Formula & Space group & Case & Method & Nearest-neighbor Mo-S distance (charge state +2) [angstrom] & off-center distance of the Mo dopant, charge state +2 [angstrom] & Nearest-neighbor Mo-S distance (charge state +1) [angstrom] & off-center distance of the Mo dopant, charge state +1 [angstrom] & Nearest-neighbor Mo-S distance (charge state -1) [angstrom] & off-center distance of the Mo dopant, charge state -1 [angstrom] \\
\hline
zinc-blende ZnS & No. 216 & point defect Mo_Zn & hybrid DFT (HSE06) & 2.31 & 0.06 & 2.36 & 0.12 & 2.45 & 0.16 \\